| Crystal | Space group | Functional | Result |
|---|---|---|---|
| La₁₂Si₅Bi | Immm | DFT-r2SCAN | C11 68.8 GPa; C12 30.0 GPa; C13 32.4 GPa; C22 76.2 GPa; C23 30.6 GPa; C33 82.0 GPa |
| Er2NiAs2 | P63/mmc | DFT-r2SCAN | orbital-resolved DOS at EF for Er 5d (eV⁻¹ per Er atom) 0.31; orbital-resolved DOS at EF for Ni 3d (eV⁻¹ per Ni atom) 0.23; orbital-resolved DOS at EF for As 4s (eV⁻¹ per As atom) 0.001; orbital-resolved DOS at EF for As 4p (eV⁻¹ per As atom) 0.068 |
| Tb3Ni19B10 | C2/m | DFT-r2SCAN | average partial charge on terbium by Bader partitioning 1.62 e; average partial charge on nickel by Bader partitioning -0.09 e; average partial charge on boron by Bader partitioning -0.32 e |
| SrMg₅Ga₂ | Immm | DFT-r2SCAN | interband imaginary permittivity ε″ at 0.5 eV 32; interband imaginary permittivity ε″ at 0.75 eV 24; interband imaginary permittivity ε″ at 1 eV 21; interband imaginary permittivity ε″ at 1.25 eV 24; interband imaginary permittivity ε″ at 1.5 eV 32; interband imaginary permittivity ε″ at 2 eV 27 |
| Mg₄Pd₄Pt₅ | I4/m | DFT-r2SCAN | average interband ε₂ between 800 and 2500 nm 51 |
| Y2Mo3Ge4 | Pnma | DFT-r2SCAN | atomic volume 17.7 A^3/atom |
| AlCrIrO6 | P42nm | DFT-r2SCAN | critical temperature for antiferromagnetic order 223 K; mean-field estimate of the ordering temperature 295 K; asymptotic Curie temperature -275 K; magnon bandwidth 167 meV; maximum spin-wave velocity 34 km/s |
| Ca3InAl | Cmcm | DFT-r2SCAN | average interband ε₂ between 800 and 2500 nm 25 |